[r2SCAN+rVV10//rev-vdW-DF2] Mo(CH2CHCH2)4* dissociation to Mo(CH2CHCH2)3(CH2CHCH)* + H* at the (110) surface of molybdenum (remark: the same calculation in rev-vdW-DF2 missed its lab check; the barrier may be too low, as DFT didn't follow the whole path): forward barrier Ea,fwd, referenced to the adsorbed reactant = 0.66 eV, ETS − E(gas-phase reactant) = -2.29 eV
[RPBE//rev-vdW-DF2] CH3OH(a) → CH3(a) + OH(a) on the rhodium (111) surface: forward barrier Ea,fwd, referenced to the adsorbed reactant = 1.99 eV, ETS − E(gas-phase reactant) = 1.96 eV
[r2SCAN+rVV10//rev-vdW-DF2] reaction HN(CH3)2* → N(CH3)2* + H* on Si-terminated ZrSi2(021) (axes c < a < b) (remark: the same calculation in rev-vdW-DF2 missed its lab check): forward barrier Ea,fwd, referenced to the adsorbed reactant = 0.83 eV, ETS − E(gas-phase reactant) = -0.37 eV
[r2SCAN+rVV10//rev-vdW-DF2] CH3N(CH)CH2CN(CH3)CH3* dissociation to CH3N(C)CH2CN(CH3)CH3* + H* at the (111) surface of nickel (remark: the same calculation in rev-vdW-DF2 missed its lab check): forward barrier Ea,fwd, referenced to the adsorbed reactant = 0.39 eV
[optB88-vdW//rev-vdW-DF2] Al(CH3)3Br(ads) → Al(CH3)2Br(ads) + CH3(ads) on Al3Ti(110) with Al termination (remark: the same calculation in rev-vdW-DF2 missed its lab check; only an estimate, as no saddle converged; further bonds break past the saddle): forward barrier Ea,fwd, referenced to the adsorbed reactant = 0.33 eV
[rev-vdW-DF2] CH2* → CH* + H* on C49 TiSi2(021) (Si-terminated, a < c < b setting) (remark: this method missed its lab check): forward barrier Ea,fwd, referenced to the adsorbed reactant = 0.75 eV
[optB88-vdW//rev-vdW-DF2] CH2N* dissociation to HCN* and H* on NiSi(010) with mixed Ni/Si termination (indexed with b < a < c) (remark: the same calculation in rev-vdW-DF2 missed its lab check): forward barrier Ea,fwd, referenced to the adsorbed reactant = 1.07 eV
[r2SCAN+rVV10//rev-vdW-DF2] the reaction AlH2I* → AlH2* + I* on Al/Rh-terminated RhAl(110) (remark: the same calculation in rev-vdW-DF2 missed its lab check; a bond is so stretched that an adsorbate may be little more than its pieces; the barrier may be far too high, as the path may not begin at the reactant's lowest pose; the saddle is mainly another motion than the bond's breaking): forward barrier Ea,fwd, referenced to the adsorbed reactant = 0.76 eV
[optB88-vdW//rev-vdW-DF2] reaction Ru(CH2CHCHCH2)(PhEt)* → Ru(CH2CHCHCH2)* + PhEt* on Ru(0001) precovered with 0.6 PhEt per nm², 1.59 nm² cell, PhEt: ethylbenzene (remark: the same calculation in rev-vdW-DF2 missed its lab check on clean surfaces' barriers): forward barrier Ea,fwd, referenced to the adsorbed reactant = 0.13 eV, ETS − E(gas-phase reactant) = -2.62 eV
[rev-vdW-DF2] reaction Ti(CH3CH(CH3)O)4(NH)* → Ti(CH3CH(CH3)O)3(NH)* + CH3CH(CH3)O* on N/Ti-terminated TiN(100) (remark: this method missed its lab check): forward barrier Ea,fwd, referenced to the adsorbed reactant = 0.99 eV
[optB88-vdW//rev-vdW-DF2] Ir(CH2CHCH2)(CO)(a) → Ir(CH2CHCH2)(a) + CO(a) on the iridium (111) surface (remark: the same calculation in rev-vdW-DF2 missed its lab check): forward barrier Ea,fwd, referenced to the adsorbed reactant = 0.19 eV
[r2SCAN+rVV10//rev-vdW-DF2] surface dissociation step CH3CH2CHC* + * → CH3CHCHC* + H* on Al/Ir-terminated IrAl(110) (remark: the same calculation in rev-vdW-DF2 missed its lab check): forward barrier Ea,fwd, referenced to the adsorbed reactant = 0.60 eV